Calculated properties

According to Boltzmann equation in r2SCAN+rVV10, with S's mass set to 79, ordered GeSe₀.₅S₀.₅ (#26) (temperature: 300, mass of: S, mass: 79.0) has a relative coherence contribution to the lattice thermal conductivity at 300 K (BTE, r2SCAN, one element's mass changed) of 3.00 %, a four-phonon contribution to the total scattering rate of heat-carrying phonons at 300 K with one element's mass modified (BTE, r2SCAN) of 11.0 %, a mean free path Λ50 at which the normalized cumulative κ_lat reaches 0.5 (r²SCAN BTE, one element's mass modified, T = 300 K) of 24.9 nm, a κph,a (300 K, r2SCAN BTE, modified mass for one atomic species) of 9.58 W m⁻¹ K⁻¹, a κL along b at 300 K (r2SCAN, phonon BTE, modified mass for one element) of 3.49 W m⁻¹ K⁻¹ and a κph ∥ c (300 K, phonon BTE, DFT-r2SCAN, modified mass for one element) of 1.50 W m⁻¹ K⁻¹.
According to r2SCAN+rVV10 with independent particles and HSE06's gap, orthorhombic ZnCu₂GeS₄ has a polarization anisotropy of the absorption onset of 0.21 eV, an IPA optical dielectric constant of 6.98, a photovoltaic efficiency limit for an absorber thickness of 500 nm of 22.6 % and an optical absorption coefficient α at 589 nm of 2.73 per μm. In experiments on ZnCu2GeS4 (phase not stated), the electronic permittivity is 6.3 (Sellmeier extrapolation to infinite wavelength, spectroscopic ellipsometry).
At the PET-OMat, by classical dynamics at 300 K level, hübnerite (WMnO₄) (temperature: 1600) shows a linear thermal expansion coefficient at 300 K from molecular dynamics with a universal interatomic potential of 9.7 10⁻⁶/K.
At the Boltzmann equation in r2SCAN+U, with P's mass set to 74.9 level, Cu₅O₁₀P₂ (#2) (temperature: 300, mass of: P, mass: 74.9) (remark: without scattering by spins) shows a directionally averaged κL at 300 K from the r2SCAN+U phonon BTE with one element's mass altered of 1.61 W m⁻¹ K⁻¹, a maximum directional κ_lat at T = 300 K from the phonon BTE with r²SCAN+U force constants and an artificial mass for one element of 2.16 W m⁻¹ K⁻¹, a smallest principal value of the lattice thermal conductivity tensor at 300 K from the Boltzmann transport equation with r²SCAN+U and a modified mass for one element of 1.00 W m⁻¹ K⁻¹, a ratio of highest to lowest directional lattice thermal conductivity at 300 K from the Boltzmann transport equation with r2SCAN+U and a modified atomic mass for one element of 2.17, a mean lattice thermal conductivity κl at 300 K with all elements monoisotopic and one assigned a different mass (Boltzmann transport, r2SCAN with a Hubbard U) of 1.62 W m⁻¹ K⁻¹ and a κL along a at 300 K (r2SCAN+U BTE, one element's mass changed) of 1.84 W m⁻¹ K⁻¹.
According to r2SCAN+U, CrPtSbO₆ (#102) has a r2SCAN+U BTE phonon MFP at 50% thermal conductivity accumulation at 300 K of 129.3 nm, a r2SCAN+U BTE 4ph share of heat-carrying phonon scattering at T = 300 K of 7.0 % and an increase in κL for isotopically pure versus natural material at 300 K in r2SCAN+U of 1.2 %.
At the r2SCAN+rVV10 level, lithium calcium arsenide (LiCaAs) (#62) shows a r2SCAN-BTE phonon thermal conductivity at 300 K, maximised over all directions of 6.70 W m⁻¹ K⁻¹.
At the r2SCAN+DMFT at 600 K with a fixed double counting level, Heusler AlMnPd₂ shows a relative change in resistivity for a tenfold reduction in the assumed scattering rate of 33 %, a DMFT-calculated S²/ρ in the PM phase at 600 K of 12.8 μW/(cm K²) and a κe(600 K) from paramagnetic DMFT of 23.6 W m⁻¹ K⁻¹.
At the r2SCAN+U level, lithium nickel oxide (LiNi₄O₅) (#87) shows a mean atomic volume of 8.8 Å³ per atom.
At the r2SCAN+rVV10 level, Tm2SnTe (R-3m) (remark: 4f moments left out) shows a magnetization M of 0.00 μ_B/atom.
According to r²SCAN, ordered SrHf₀.₇₅Ti₀.₂₅O₃ (#2) has a magnetization M of 0.00 μ_B/atom.
At the r²SCAN level, radium tantalum oxide (RaTa₂O₆) (#63) shows a r2SCAN-BTE phonon thermal conductivity at 300 K, maximised over all directions of 4.78 W m⁻¹ K⁻¹.
At the r²SCAN level, Mo₃S₃Br(01-12) surface (#148) shows an E_surf of 0.46 J/m^2.